| crystal | system | theory | remark | shift due to doping of the lowest-energy majority-spin level arising from the splitting of the valence band maximum (VBM) [eV] | spectral weight of the lowest component of the split valence band maximum in the majority-spin channel [%] | dopant-induced shift ΔE of the second-lowest sublevel of the majority-spin valence-band edge [eV] | spectral weight of the second-lowest-energy component of the split valence band maximum in the majority-spin channel [%] |
|---|---|---|---|---|---|---|---|
| 4H-SiC:Cd (P63mc, [Cd] = 1.3×10²¹ cm⁻³, 2.78% of Si sites) | periodic supercell, dopant charge state q = 0, h site next to 4 C, undoped r2SCAN cell parameters, site point group 3m, SOC not included | r2SCAN | not checked against measurements; another form is close in energy, and other methods may prefer it; the valence band edge is ill-defined | -0.227 | 58 | 0.327 | 37 |